PBE run on PdBiSb (P-1), (110) surface, 9.4 Å film finished: density of electronic states g(E) within roughly 0.2 eV on either side of the Fermi level = 0.514 states/eV per atom
LDA run on ordered Zr₀.₅Ti₀.₅N (R3̄m) finished: density of electronic states g(E) within roughly 0.4 eV on either side of the Fermi level = 0.364 states/eV per atom
HSE06@PBE run on ordered Mg₀.₅Zn₀.₅O (P3m1), (112̄0) face, 4.9 Å film finished: E_vac − E_VBM = 7.15 eV
HSE06@PBE run on zinc blende Si₀.₅Ge₀.₅, (110) face, 15.7 Å film, hydrogen-capped finished: conduction band minimum below the vacuum level = 3.33 eV
PBEsol run on MgZnAl₄O₈ (F4̄3m) finished: length of lattice vector a = 8.101 angstrom
PET-MAD-S 1.6 (machine-learned potential) run on ScAlPAs (Pmn2₁) finished: average volume per atom = 22.9 Å3/atom
PBE run on PdNi3, (110) film, about 8 Å thick ({111} on the underlying cubic axes), with In for the outermost Pd finished: net magnetization = 0.40 μ_B/atom
PBEsol run on corundum-type In₂O₃ (R3̄c), (0001) face, 12.1 Å film finished: mean NN distance = 2.086 angstrom, separation of the film's two opposite outermost atomic planes = 9.911 angstrom, minimum interatomic distance = 1.988 angstrom
PBEsol run on RhIrO₄ (Cmmm) finished: density of electronic states g(E) within roughly 0.4 eV on either side of the Fermi level = 0.481 states/eV per atom
PBE run on CuGaSSe (Cc) finished: electron effective mass m* = 0.07 m_e
LDA run on BAl₃N₄ (P4̄3m), Si(B) center, 1 in 4 finished: length of lattice vector a = 4.200 angstrom, avg. dopant–NN distance (4 neighbors) = 1.773 angstrom, volumetric strain based on volume per atom = 2.296 %
PBEsol+D3(BJ) run on alpha-Ga2O3 (R-3c), (0001) surface, 9.1 Å film (remark: doubtful: it includes the strain energy of another functional's geometry) finished: surface energy per unit area = 1.93 J/m2